DFT (PBEsol) run on Hf4Zr3Ti3Rh2 (R-3m), (2,2) superlattice finished: density of electronic states g(E) within roughly 0.4 eV on either side of the Fermi level = 1.145 states/eV per atom
DFT (r2SCAN) run on TiCo2Cu (P4/mmm) (remark: doubtful) finished: density of electronic states g(E) within roughly 0.4 eV on either side of the Fermi level = 0.480 states/eV per atom, DOS spin polarization near EF = -60.78 %, Voigt–Reuss–Hill shear modulus = 103.8 GPa, modulus of elasticity (Hill average) = 262.9 GPa, c11 = 303.8 GPa, c12 = 114.7 GPa
DFT (r2SCAN) run on LaYNi2Au (Pmma), 2 + 2 superlattice finished: density of electronic states g(E) within roughly 0.4 eV on either side of the Fermi level = 0.718 states/eV per atom
SOGGA run on TiNiPt2Al2 (Amm2) finished: density of electronic states g(E) within roughly 0.4 eV on either side of the Fermi level = 0.686 states/eV per atom
DFT (r2SCAN) run on Zr3Ti3CN2 (P31m), (1,1) superlattice finished: density of electronic states g(E) within roughly 0.4 eV on either side of the Fermi level = 0.653 states/eV per atom, DOS spin polarization near EF = -1.54 %, max. atomic spin moment ms = 0.181 Bohr magnetons
DFT (PBEsol) run on Zr4RuRh3 (Amm2) finished: density of electronic states g(E) within roughly 0.4 eV on either side of the Fermi level = 0.520 states/eV per atom
WC run on AgHgAlGaO4 (P-6m2), 2 + 2 superlattice finished: density of electronic states g(E) within roughly 0.4 eV on either side of the Fermi level = 0.294 states/eV per atom
BEEF-vdW run on Ca4NiCo3 (Pmm2) finished: density of electronic states g(E) within roughly 0.4 eV on either side of the Fermi level = 0.956 states/eV per atom, DOS spin polarization near EF = -45.69 %, max. atomic spin moment ms = 1.033 Bohr magnetons